Calculated properties

Crystal & Case & Theory & Remark & Reactive adsorption energy from the gas (negative if exothermic) [eV] \\
\hline
H3SiNMe2 on the clean RuO2(110) surface & coverage 0.85 per nm², reacted: split into SiC2H7N (on O and Ru), H (on O) and H (on Ru), 2 Si-H bonds opened & vdW-DF2 & the same calculation in r2SCAN+rVV10 missed its lab check; other products may be lower & -3.90 \\